reaction Ru(acac)2(CO)2(g) + 3/2 CH3OH(g) → Ru(s) + Hacac(g) + 3 CH3CHO(g) + 5/2 CO(g), Hacac: acetylacetone (enol), acac: acetylacetonate
functional: rev-vdW-DF2
remark: this method missed its lab check, putting depositions too far uphill
reaction energy from total electronic energies: 3.65 eV
ΔG_rxn (200 °C, each gas at 1 bar): 0.07 eV
ΔG_rxn (300 °C, each gas at 1 bar): -0.59 eV
ΔG_rxn (400 °C, each gas at 1 bar): -1.24 eV